DFT results

C₆Hf₅Nb (C2/m, #12)
functional: r2SCAN
bandwidth of hyperbolic dispersion: 0.00 eV
chroma in the L*a*b* color space: 3
L* value: 70
CIELAB a*: 1
yellowness (b*): 2
minimum ħω_p over polarizations: 4.46 eV

Ba₄C₅Rh₃ (C2/m, #12)
functional: r2SCAN
bandwidth of hyperbolic dispersion: 0.37 eV
chroma in the L*a*b* color space: 5
L* value: 67.6
CIELAB a*: -5
yellowness (b*): 1
minimum ħω_p over polarizations: 0.59 eV

GaGe₃La₂Pd₄ (P4̄m2, #115)
functional: r2SCAN
bandwidth of hyperbolic dispersion: 0.00 eV
chroma in the L*a*b* color space: 11
L* value: 76
CIELAB a*: 1
yellowness (b*): 11
minimum ħω_p over polarizations: 3.07 eV

Nb₂Te (C2/m, #12)
functional: r2SCAN
bandwidth of hyperbolic dispersion: 0.00 eV
chroma in the L*a*b* color space: 2
L* value: 77.1
CIELAB a*: 0.00
yellowness (b*): 2
minimum ħω_p over polarizations: 1.91 eV

IrNdSi₃ (I4mm, #107)
functional: r2SCAN
bandwidth of hyperbolic dispersion: 0.00 eV
chroma in the L*a*b* color space: 2
L* value: 78
CIELAB a*: 1
yellowness (b*): 2
minimum ħω_p over polarizations: 3.93 eV

BeC₂Mo₄ (Cmcm, #63)
functional: r2SCAN
bandwidth of hyperbolic dispersion: 0.00 eV
chroma in the L*a*b* color space: 6
L* value: 80
CIELAB a*: -1
yellowness (b*): 6
principal plasma energy ratio ħω_p,mid/ħω_p,max: 0.84

In₄Li₃Y (Im3̄m, #229)
functional: r2SCAN+rVV10
bandwidth of hyperbolic dispersion: 0.00 eV
chroma in the L*a*b* color space: 5
L* value: 88
CIELAB a*: -3
yellowness (b*): 3
minimum ħω_p over polarizations: 4.01 eV

Mo₂Ti₂V (I4/mmm, #139)
functional: r2SCAN+rVV10
bandwidth of hyperbolic dispersion: 0.00 eV
chroma in the L*a*b* color space: 4
L* value: 81
CIELAB a*: 1
yellowness (b*): 4
minimum ħω_p over polarizations: 3.04 eV

La₂Ni₃Si₄Zn (P4̄m2, #115)
functional: r2SCAN
bandwidth of hyperbolic dispersion: 0.00 eV
chroma in the L*a*b* color space: 1
L* value: 72
CIELAB a*: 1
yellowness (b*): 0.0
minimum ħω_p over polarizations: 3.98 eV

La₃SrTe₄ (R3̄m, #166)
functional: r2SCAN+rVV10
bandwidth of hyperbolic dispersion: 0.09 eV
chroma in the L*a*b* color space: 13
L* value: 45
CIELAB a*: 13
yellowness (b*): 0.0
minimum ħω_p over polarizations: 2.23 eV

La₄N₂O (R3̄m, #166)
functional: r2SCAN
bandwidth of hyperbolic dispersion: 0.00 eV
chroma in the L*a*b* color space: 38
L* value: 63
CIELAB a*: 18
yellowness (b*): 34
minimum ħω_p over polarizations: 2.74 eV

Ni₆Pr₁₂Zn (Im3̄, #204)
functional: r2SCAN
bandwidth of hyperbolic dispersion: 0.00 eV
chroma in the L*a*b* color space: 2
L* value: 79
CIELAB a*: 1
yellowness (b*): 1
minimum ħω_p over polarizations: 2.17 eV

CaInPd (Pnma, #62)
functional: r2SCAN+rVV10
bandwidth of hyperbolic dispersion: 0.00 eV
chroma in the L*a*b* color space: 2
L* value: 79
CIELAB a*: 2
yellowness (b*): -1
minimum ħω_p over polarizations: 3.70 eV

PdZn2 (Cmm2)
functional: r2SCAN
bandwidth of hyperbolic dispersion: 0.00 eV
chroma in the L*a*b* color space: 16
L* value: 85
CIELAB a*: 3
yellowness (b*): 16
minimum ħω_p over polarizations: 2.84 eV

NbTe₅ (Cmcm, #63)
functional: r2SCAN
bandwidth of hyperbolic dispersion: 0.02 eV
chroma in the L*a*b* color space: 1
L* value: 73
CIELAB a*: -1
yellowness (b*): 0.0
minimum ħω_p over polarizations: 0.87 eV

Hf6C5N (C2/m)
functional: r2SCAN
bandwidth of hyperbolic dispersion: 0.00 eV
chroma in the L*a*b* color space: 4
L* value: 68.8
CIELAB a*: 0.00
yellowness (b*): 4
minimum ħω_p over polarizations: 4.50 eV

As₄GeHg₂Sn (I4̄, #82)
functional: r2SCAN
bandwidth of hyperbolic dispersion: 0.00 eV
chroma in the L*a*b* color space: 4
L* value: 68
CIELAB a*: 4
yellowness (b*): -2
solar absorptance of a flat surface: 57 %

GeNd₄Te₃ (I4/mmm, #139)
functional: r2SCAN
bandwidth of hyperbolic dispersion: 0.00 eV
chroma in the L*a*b* color space: 3
L* value: 61
CIELAB a*: -2
yellowness (b*): -1
minimum ħω_p over polarizations: 2.95 eV

palladium(II) selenide (P4₂/m, #84)
functional: r2SCAN+rVV10
bandwidth of hyperbolic dispersion: 0.00 eV
chroma in the L*a*b* color space: 2
L* value: 74
CIELAB a*: 2
yellowness (b*): 0.0
solar absorptance of a flat surface: 51 %

Au₃BiSr₂ (P2₁/m, #11)
functional: r2SCAN
bandwidth of hyperbolic dispersion: 0.00 eV
chroma in the L*a*b* color space: 0.0
L* value: 75
CIELAB a*: 0.00
yellowness (b*): 0.0
minimum ħω_p over polarizations: 2.35 eV

La₃Pd₄Zn₇ (C2/m, #12)
functional: r2SCAN
bandwidth of hyperbolic dispersion: 0.00 eV
chroma in the L*a*b* color space: 9
L* value: 82.4
CIELAB a*: -1
yellowness (b*): 9
minimum ħω_p over polarizations: 2.85 eV

L12 LuPd₃
functional: r2SCAN
bandwidth of hyperbolic dispersion: 0.00 eV
chroma in the L*a*b* color space: 10
L* value: 74
CIELAB a*: -3
yellowness (b*): -9
minimum ħω_p over polarizations: 4.95 eV

Ca₂Ga₃Ge (P3m1, #156)
functional: r2SCAN
bandwidth of hyperbolic dispersion: 0.08 eV
chroma in the L*a*b* color space: 7
L* value: 71.4
CIELAB a*: 6
yellowness (b*): -2
minimum ħω_p over polarizations: 1.86 eV

CoGe₃La (I4mm, #107)
functional: r2SCAN+rVV10
bandwidth of hyperbolic dispersion: 0.00 eV
chroma in the L*a*b* color space: 7
L* value: 80
CIELAB a*: -2
yellowness (b*): 7
minimum ħω_p over polarizations: 3.47 eV